DFT results

Calculations on zinc-blende BeTe (+2.4% uniaxial strain along [110]) with r2SCAN meta-GGA yield an electron band mass of 0.37 mₑ.

With r2SCAN meta-GGA, we obtain for monoclinic IrSbS [P2<sub>1</sub>/c] a calculated E<sub>gap</sub> of 0.81 eV.

Calculations on CaFeIrGe2 [I-4m2] with vdW-DF2 yield a magnetic moment of 0.31 μ_B/atom.

With DFT (PBEsol), we obtain for Cd3MnS3Se [Amm2] (+2% biaxial strain in the (001) plane, other dimensions held) a maximum spin magnetic moment on a single atom of 4.291 μB, a magnetocrystalline anisotropy energy E<sub>MCA</sub> (positive favors an easy axis) of -0.001 meV per atom, a MAE per unit volume (positive for easy-axis anisotropy) of -0.009 MJ/m³, an orbital magnetic moment μ<sub>L</sub> of the most magnetic species of 0.003 μB, an E<sub>strained</sub> − E<sub>unstrained</sub> of 7.129 meV per atom and an average in-plane stress (σ<sub>xx</sub> + σ<sub>yy</sub>)/2 (tensile > 0) of 2.299 GPa.

With r2SCANh, we obtain for rhombohedral LuAlB<sub>2</sub>O<sub>6</sub> [R-3] a cell volume per atom of 9.5 Å^3/atom.

With r2SCAN meta-GGA, we obtain for rhombohedral BaMoF<sub>6</sub> [R-3] (+3.38% shear strain between [11-20] and [0001]) an electron spin polarization in an energy window around E<sub>F</sub> of 100 % and a maximum spin magnetic moment on a single atom of 1.742 μB.

Calculations on tetragonal Cs<sub>2</sub>AgSnBr<sub>5</sub>Cl [I4mm] with DFT (PBEsol) (remark: without LO-TO splitting) yield a highest Γ-point phonon frequency of 205 cm^-1.

With HSE06+D3(BJ), we obtain for triclinic C<sub>14</sub>H<sub>14</sub>B<sub>2</sub>N<sub>2</sub>O<sub>12</sub>Pt [P-1] (at 3 GPa) a calculated E<sub>gap</sub> of 2.69 eV.

With HSE06 hybrid DFT, we obtain for AlSiO3 [P-31m] (+1.5% biaxial strain in the (0001) plane) a lattice constant a of 4.780 angstrom, a c lattice constant of 5.536 angstrom, a crystallographic density D<sub>x</sub> of 3.124 g/cm^3, a mean nearest-neighbour distance of 1.717 angstrom, a shortest O nearest-neighbour distance of 1.669 angstrom and a first-shell O bond distance (max.) of 1.669 angstrom.

With MACE-MPA-0 (machine-learned potential), we obtain for a two-dimensional (2D) nanosheet of As<sub>5</sub>P a softest optical mode frequency at q = 0 (negative if unstable) of 25.80 cm^-1.

Calculations on tetragonal Mn<sub>7</sub>Pd<sub>9</sub> [I4/mmm] with MACE-MPA-0 (machine-learned potential) (remark: doubtful: it relaxed to a cell whose proportions differ from the given one's by over 8%) yield an E<sub>f</sub> of -0.26 eV atom⁻¹.

With MACE-MPA-0 (machine-learned potential), we obtain for rhombohedral RbYbSe<sub>2</sub> [R-3m] (remark: doubtful: it relaxed to a cell whose proportions differ from the given one's by over 8%) a cell volume per atom of 33.2 Å^3/atom.

Calculations on tetragonal Ca<sub>2</sub>Ir<sub>3</sub>As<sub>4</sub> [P4mm] with PET-MAD-S 1.6 (machine-learned potential) yield a cell volume per atom of 19.0 Å^3/atom.

Calculations on tetragonal CSe<sub>2</sub> [P4<sub>2</sub>/mnm] (started as P41212) with DFT-LDA yield a calculated E<sub>gap</sub> of 1.33 eV.

With MACE-MPA-0 (machine-learned potential), we obtain for trigonal HfSn<sub>2</sub>O<sub>6</sub> [P-31m] a K<sub>0</sub> of 182 GPa.

With PET-OMat-S (machine-learned potential), we obtain for trigonal LiSmAg<sub>2</sub>P<sub>2</sub> [P-3m1] an E<sub>f</sub> of -0.69 eV atom⁻¹.

Calculations on CuSbAs [P213] (at 1 GPa) with HSE12s yield a calculated E<sub>gap</sub> of 0.00 eV.

Calculations on tetragonal Sc<sub>2</sub>FeIn [P4/mmm] with DFT (PBEsol) yield a lattice constant a of 3.155 angstrom, a crystallographic density D<sub>x</sub> of 5.980 g/cm^3 and a mean nearest-neighbour distance of 2.780 angstrom.

With GFN1-xTB (tight binding), we obtain for TiMo2TaS8 [P-6m2] (remark: doubtful: it relaxed to a cell whose proportions differ from the given one's by over 8%) a N(E) within ~0.4 eV of E<sub>F</sub> of 0.416 states/eV per atom.

Calculations on triclinic C<sub>16</sub>H<sub>4</sub>F<sub>6</sub>P<sub>2</sub>Se<sub>2</sub> [P-1] with optB88-vdW yield a calculated E<sub>gap</sub> of 1.52 eV.

Calculations on tetragonal Pd<sub>2</sub>PtNi<sub>9</sub> [P4/mmm] with r2SCAN+rVV10 yield a N(E) within ~0.4 eV of E<sub>F</sub> of 1.173 states/eV per atom, an electron spin polarization in an energy window around E<sub>F</sub> of -73.17 % and a maximum spin magnetic moment on a single atom of 0.841 μB.

Calculations on monoclinic CdGeBr<sub>4</sub> [C2/m] with DFT-LDA yield an electron band mass of 0.43 mₑ.

Calculations on KCu4Bi3 [P4/mmm] with DFT-LDA yield a N(E) within ~0.2 eV of E<sub>F</sub> of 0.267 states/eV per atom.

Calculations on tetragonal Na<sub>2</sub>AlH<sub>5</sub> [P4/mmm] (+3.6% biaxial strain in the (110) plane, other dimensions held) with EV93 yield an onset energy of strong light absorption (abs. coeff. 10/μm) of 5.101 eV, a reflectance R at λ = 589 nm of 6.874 %, an optical constant n at 589 nm of 1.711, an imaginary part of the refractive index at 589 nm of 0.000, an optical constant n at 193 nm of 2.479 and an imaginary part of the refractive index at 193 nm of 0.871.

Calculations on trigonal Ti<sub>2</sub>SnSe<sub>6</sub> [P-31m] (at 1 GPa) with HLE17 yield a N(E) within ~0.2 eV of E<sub>F</sub> of 0.245 states/eV per atom.

Calculations on cubic UPdCu<sub>4</sub> [F-43m] with r2SCAN meta-GGA yield a calculated direct gap E<sub>g</sub>,dir of 0.335 eV.

Calculations on monoclinic Zn<sub>3</sub>CdHgSeTe<sub>4</sub> [Pm] (+3% uniaxial strain along [010]) with DFT (PBEsol) yield an E<sub>strained</sub> − E<sub>unstrained</sub> of 3.105 meV per atom and a uniaxial stress (tension positive) of 1.309 GPa.

Calculations on tetragonal ZrNi<sub>4</sub>Zn<sub>2</sub>Ge [P4/mmm] with DFT (PBEsol) yield an elastic constant C<sub>33</sub> of 183.3 GPa, an elastic constant C<sub>44</sub> of 72.14 GPa, a Poisson's ratio (Voigt–Reuss–Hill average) of 0.371, a polycrystalline longitudinal elastic wave velocity v<sub>l</sub> of 5.161 km s⁻¹, a transverse sound velocity v<sub>t</sub> of the polycrystalline aggregate of 2.336 km s⁻¹ and an elastic Debye temperature θ<sub>D</sub> of 335.6 K.

With GFN1-xTB (tight binding), we obtain for rhombohedral C<sub>4</sub>Si [R3m] (-2.4% uniaxial strain along [0001]) a calculated E<sub>gap</sub> of 3.06 eV.

With MACE-MPA-0 (machine-learned potential), we obtain for rhombohedral BaGe<sub>7</sub>P<sub>12</sub> [R-3] a cell volume per atom of 21.7 Å^3/atom.

Calculations on monoclinic Ge<sub>4</sub>SeTe<sub>3</sub> [Pm] (+1.6% uniaxial strain along [100]) with GW (G0W0 from HSE06) yield a calculated E<sub>gap</sub> of 0.24 eV.

With HSE06 hybrid DFT, we obtain for double perovskite LiLa<sub>2</sub>TaO<sub>6</sub> (at 12 GPa) a calculated E<sub>gap</sub> of 5.65 eV.